DFT results

1. product complex of the gas-phase protolysis Ti(N(CH3)2)4 + (CH3)3CNH2 → Ti((CH3)3CNH)(N(CH3)2)3 + HN(CH3)2, S = 0: ωB97M-V//ωB97X-D3(BJ) (remark: not checked against measurements) H(298 K) − ΣH(free reactants, 298 K) -31.6 kJ/mol
2. the reactant complex of the gas-phase oxidative addition Rh(EtCp)(CO) + PH3 → RhH(EtCp)(PH2)(CO), singlet: PBE0-D3(BJ)//ωB97X-D3(BJ) (remark: not checked against measurements) H(298 K) − ΣH(free reactants, 298 K) -200.4 kJ/mol
3. the product complex of the gas-phase ligand exchange Mo(CH3)2Cl2 + Al(CH3)3 → Mo(CH3)3Cl + Al(CH3)2Cl, triplet: ωB97M-V//ωB97X-D3(BJ) (remark: not checked against measurements) H(298 K) − ΣH(free reactants, 298 K) -106.6 kJ/mol
4. product complex of the gas-phase protolysis Rh(hfac)(CO)2 + HCl → RhCl(CO)2 + Hhfac, singlet; Hhfac: hexafluoroacetylacetone (enol), hfac: hexafluoroacetylacetonate: PW6B95-D3(BJ)//ωB97X-D3(BJ) (remark: not checked against measurements) H(298 K) − ΣH(free reactants, 298 K) -7.8 kJ/mol
5. reactant-side complex (gas-phase ligand exchange, Co(CH2CHCH2)(CO)3 + AlH(CH3)2 → CoH(CO)3 + Al(CH2CHCH2)(CH3)2), S = 0: PW6B95-D3(BJ)//ωB97X-D3(BJ) (remark: not checked against measurements) H(298 K) − ΣH(free reactants, 298 K) -38.1 kJ/mol
6. the reactant complex of the gas-phase abstraction Mo((CH3)3CN)2Cl2 + CH3 → Mo((CH3)3CN)2Cl + CH3Cl, doublet: PBE0-D3(BJ)//ωB97X-D3(BJ) (remark: not checked against measurements) H(298 K) − ΣH(free reactants, 298 K) -6.6 kJ/mol
7. product complex (PC) for PtF6 + CH3OH → Pt(CH3O)F5 + HF (protolysis, gas phase), spin multiplicity 3: r²SCAN-D4//ωB97X-D3(BJ) (remark: not checked against measurements; strong spin-orbit coupling is left out) H(298 K) − ΣH(free reactants, 298 K) -146.9 kJ/mol
8. an intermediate of the gas-phase ligand exchange RhHF5 + SiH4 → RhH2F4 + SiH3F, quartet, whose only reacting bonds are the old Rh-F and the new Si-F: PBE0-D3(BJ)//ωB97X-D3(BJ) (remark: not checked against measurements; a species has a lower, rearranged form) H(298 K) − ΣH(free reactants, 298 K) -209.7 kJ/mol
9. the reactant complex of the gas-phase protolysis SnCl2 + CH3CH(CH3)OH → Sn(CH3CH(CH3)O)Cl + HCl, singlet: r²SCAN-D4//ωB97X-D3(BJ) (remark: not checked against measurements) H(298 K) − ΣH(free reactants, 298 K) -80.9 kJ/mol
10. reactant complex (RC) of the protolysis SiCl(OH)3(g) + H2O(g) → Si(OH)4(g) + HCl(g), S = 0: r²SCAN-D4//ωB97X-D3(BJ) (remark: not checked against measurements) H(298 K) − ΣH(free reactants, 298 K) -30.3 kJ/mol
11. product complex of the gas-phase protolysis Sc(Me-amd)Cp2 + HCl → Sc(Me-amd)CpCl + CpH, singlet; Me-amd: N,N'-dimethylacetamidinate: r²SCAN-D4//ωB97X-D3(BJ) (remark: not checked against measurements) H(298 K) − ΣH(free reactants, 298 K) -56.5 kJ/mol
12. reactant complex (RC) of the protolysis Si(CH3)2(OH)2(g) + H2O(g) → Si(CH3)(OH)3(g) + CH4(g), S = 0: r²SCAN-D4//ωB97X-D3(BJ) (remark: not checked against measurements) H(298 K) − ΣH(free reactants, 298 K) -28.3 kJ/mol
13. reactant complex (RC) of the protolysis Ta(OH)F4(g) + H2O(g) → Ta(OH)2F3(g) + HF(g), S = 0: r²SCAN-D4//ωB97X-D3(BJ) (remark: not checked against measurements) H(298 K) − ΣH(free reactants, 298 K) -84.3 kJ/mol
14. an intermediate of the gas-phase silylation Pt(acac)2 + SiHCl3 → Pt(SiCl3)(acac) + Hacac, singlet, whose only reacting bonds are the old Pt-O and the new Pt-Si; Hacac: acetylacetone (enol), acac: acetylacetonate: ωB97M-V//ωB97X-D3(BJ) (remark: not checked against measurements) H(298 K) − ΣH(free reactants, 298 K) -55.9 kJ/mol
15. reactant complex of the gas-phase reaction MoH2Cp2 + Si(NH2)(OSiH3)3 → MoH(NH2)Cp2 + SiH(OSiH3)3, singlet; second reactant: a molecular model of an amino group on oxide; surface modeled: silicon oxynitride: ωB97M-V//ωB97X-D3(BJ) (remark: not checked against measurements) H(298 K) − ΣH(free reactants, 298 K) -40.9 kJ/mol
16. intermediate of the gas-phase silylation Ir(hfac)(CO)2 + Si2H6 → Ir(SiH3)(CO)2 + SiH3OC(CF3)(CHC(CF3)(O)), singlet, whose only reacting bonds are the old Ir-O and the new Ir-Si; hfac: hexafluoroacetylacetonate: ωB97M-V//ωB97X-D3(BJ) (remark: not checked against measurements) H(298 K) − ΣH(free reactants, 298 K) -85.6 kJ/mol
17. the product complex of the gas-phase protolysis Ni(CH2CHCH2)Cp + CH3SH → Ni(CH2CHCH2)(CH3S) + CpH, singlet: PBE0-D3(BJ)//ωB97X-D3(BJ) (remark: not checked against measurements) H(298 K) − ΣH(free reactants, 298 K) 3.3 kJ/mol
18. reactant-side complex along the gas-phase abstraction path from Nb(CH3)3Cl2 + CH3 to Nb(CH2)(CH3)2Cl2 + CH4, spin multiplicity 2: r²SCAN-D4//ωB97X-D3(BJ) (remark: not checked against measurements) H(298 K) − ΣH(free reactants, 298 K) -1.2 kJ/mol
19. pre-reaction complex of the gas-phase abstraction Hf(N(CH3)2)4 + CH3 → Hf(CH3NCH2)(N(CH3)2)3 + CH4, spin multiplicity 2: r²SCAN-D4//ωB97X-D3(BJ) (remark: not checked against measurements) H(298 K) − ΣH(free reactants, 298 K) -7.8 kJ/mol
20. reactant complex of the gas-phase ligand exchange Rh(MeCp)(chd) + Al(CH3)3 → Rh(CH3)(chd) + Al(MeCp)(CH3)2, singlet; chd: 1,3-cyclohexadiene: ωB97M-V//ωB97X-D3(BJ) (remark: not checked against measurements) H(298 K) − ΣH(free reactants, 298 K) -30.9 kJ/mol
21. reactant complex of the gas-phase abstraction MoH2(EtCp)2 + CH3 → MoH2(cyclo[C(CH2CH2)CHCHCHCH])(EtCp) + CH4, spin multiplicity 2: PBE0-D3(BJ)//ωB97X-D3(BJ) (remark: not checked against measurements) H(298 K) − ΣH(free reactants, 298 K) -2.4 kJ/mol
22. post-reaction adduct of the vapor-phase protonolysis V(N(CH3)2)4 + HCOOH → V(N(CH3)2)3(HCOO) + HN(CH3)2, spin multiplicity 2: PBE0-D3(BJ)//ωB97X-D3(BJ) (remark: not checked against measurements) H(298 K) − ΣH(free reactants, 298 K) -87.2 kJ/mol
23. the product complex of the gas-phase ligand exchange RhCl3 + SiH(CH3)3 → RhHCl2 + SiCl(CH3)3, singlet: PBE0-D3(BJ)//ωB97X-D3(BJ) (remark: not checked against measurements; a ground state's spin is unsure) H(298 K) − ΣH(free reactants, 298 K) -203.1 kJ/mol
24. reactant-side complex (gas-phase ligand exchange, RhCl(PF3)2 + Al(C2H5)3 → Rh(C2H5)(PF3)2 + Al(C2H5)2Cl), S = 0: PW6B95-D3(BJ)//ωB97X-D3(BJ) (remark: not checked against measurements) H(298 K) − ΣH(free reactants, 298 K) -148.7 kJ/mol